First-principles data

Within r2SCAN+rVV10, BaCaAsF in P4/nmm is found to have a mean electron effective mass of 0.96 electron masses.
Within DFT (r2SCAN), francium thallium fluoride (Fr2TlF5) in P4/mmm is found to have a mean electron effective mass of 0.83 electron masses.
potassium silver magnesium chloride (K3AgMgCl6) in R-3m was studied in r2SCAN+rVV10, where its mean electron effective mass equals 0.47 electron masses.
Within r2SCAN+rVV10, aluminum monotelluride (AlTe) in P6_3/mmc is found to have a mean electron effective mass of 0.44 electron masses.
TlGdZnSe3 in Cmcm was studied in r2SCAN+rVV10, where its mean electron effective mass equals 1.90 electron masses.
Within DFT (r2SCAN), sodium nickel hydride (Na2NiH6) in Fm-3m is found to have a mean electron effective mass of 0.54 electron masses.
Within DFT (r2SCAN), Li2SeO4·H2O in P21 is found to have a mean electron effective mass of 0.72 electron masses.
Within r2SCAN+rVV10, MgI2·8H2O in Cmce is found to have a mean electron effective mass of 0.41 electron masses.